We ran r2SCAN+rVV10 on the Ti(10-10)/CaTiSiO$_5$(100) interface and found that its shortest nearest-neighbour distance across the interface is 1.92 angstrom and its interface dipole potential is 0.19 eV.